DFT results

Crystal	Space group	System	Functional	Remark	Result
NiRh4	I4/mmm	-	LAK	-	mean density of states in a window of roughly ±0.4 eV centred on EF 1.399 states/eV per atom
GeSnY2	Amm2	periodic 3/3 multilayer	HSE06	-	mean density of states in a window of roughly ±0.4 eV centred on EF 0.424 states/eV per atom
CoMn2RhZn4	P4/mmm	periodic 1/1 multilayer	LDA	-	mean density of states in a window of roughly ±0.4 eV centred on EF 0.694 states/eV per atom; spin polarisation of the electronic states near the Fermi level -46.59 %; maximum atom-resolved spin moment 3.219 μ_B; magnetocrystalline anisotropy energy (MAE, easy axis positive) 0.023 meV/atom; uniaxial magnetocrystalline anisotropy constant Ku (positive for easy axis) 0.290 MJ/m³; element-resolved orbital moment for the most magnetic element 0.031 μ_B
AuGa2PdZr2	P-3m1	periodic 2/2 multilayer	LDA	-	mean density of states in a window of roughly ±0.4 eV centred on EF 0.530 states/eV per atom
Hf2B	R-3m	-	TM	-	mean density of states in a window of roughly ±0.4 eV centred on EF 0.575 states/eV per atom
Co2GeY	Cmcm	-	PBEsol	-	mean density of states in a window of roughly ±0.4 eV centred on EF 0.740 states/eV per atom; spin polarisation of the electronic states near the Fermi level -11.19 %; maximum atom-resolved spin moment 0.491 μ_B
Mn2FeAl	P4/mmm	-	AM05	-	mean density of states in a window of roughly ±0.4 eV centred on EF 0.975 states/eV per atom; spin polarisation of the electronic states near the Fermi level 10.21 %; maximum atom-resolved spin moment 1.813 μ_B
Hf3Ni2Pt4Zr3	P-1	periodic 2/2 multilayer	PBEsol	-	mean density of states in a window of roughly ±0.4 eV centred on EF 0.724 states/eV per atom
Ge4La2NiPt	Amm2	periodic 1/1 multilayer	optB86b-vdW	-	mean density of states in a window of roughly ±0.4 eV centred on EF 0.434 states/eV per atom
Mn2Mo2Fe	P4/m	1 + 1 superlattice	r2SCAN	doubtful	mean density of states in a window of roughly ±0.4 eV centred on EF 0.827 states/eV per atom; spin polarisation of the electronic states near the Fermi level 29.39 %; maximum atom-resolved spin moment 2.556 μ_B
PdPtTe2	P-6m2	2 + 2 superlattice	r2SCAN	-	mean density of states in a window of roughly ±0.4 eV centred on EF 0.516 states/eV per atom
Co2CuPdPtSi	P-4m2	periodic 2/2 multilayer	PBEsol	-	mean density of states in a window of roughly ±0.4 eV centred on EF 1.025 states/eV per atom; spin polarisation of the electronic states near the Fermi level -62.77 %; maximum atom-resolved spin moment 1.873 μ_B
Co2Ga2Sc	I4/mmm	-	PBEsol	-	mean density of states in a window of roughly ±0.4 eV centred on EF 0.919 states/eV per atom
BiMnNi6	Fm-3m	periodic 1/1 multilayer	r2SCAN	-	mean density of states in a window of roughly ±0.4 eV centred on EF 0.604 states/eV per atom; spin polarisation of the electronic states near the Fermi level -22.65 %; maximum atom-resolved spin moment 3.796 μ_B
AsPTe4Y6	P2/m	periodic 1/1 multilayer	PBEsol	-	mean density of states in a window of roughly ±0.4 eV centred on EF 0.478 states/eV per atom
3R-tantalum disulfide	R3m	-	LDA	-	mean density of states in a window of roughly ±0.4 eV centred on EF 0.638 states/eV per atom
LaYC4	P4/nmm	2 + 2 superlattice	r2SCAN-L	-	mean density of states in a window of roughly ±0.4 eV centred on EF 0.310 states/eV per atom
Ni3W	P4/mmm	-	vdW-DF-cx	-	mean density of states in a window of roughly ±0.4 eV centred on EF 1.501 states/eV per atom
AlFe4GaTi2	P4/mmm	periodic 1/1 multilayer	WC	-	mean density of states in a window of roughly ±0.4 eV centred on EF 1.103 states/eV per atom; spin polarisation of the electronic states near the Fermi level -32.28 %; maximum atom-resolved spin moment 0.339 μ_B
CoRhSiTi	Cmmm	periodic 2/2 multilayer	r2SCAN	-	mean density of states in a window of roughly ±0.4 eV centred on EF 0.600 states/eV per atom
OSTe2U2	P-4m2	periodic 1/1 multilayer	r2SCAN	-	mean density of states in a window of roughly ±0.4 eV centred on EF 0.542 states/eV per atom; spin polarisation of the electronic states near the Fermi level 91.51 %; maximum atom-resolved spin moment 2.077 μ_B
NTa2Zr	P4/nmm	-	AM05	-	mean density of states in a window of roughly ±0.4 eV centred on EF 0.682 states/eV per atom
hexagonal hafnium diboride	-	-	MS2	-	mean density of states in a window of roughly ±0.4 eV centred on EF 0.095 states/eV per atom
tetragonal yttrium dicarbide	I4/mmm	-	LDA	-	mean density of states in a window of roughly ±0.4 eV centred on EF 0.248 states/eV per atom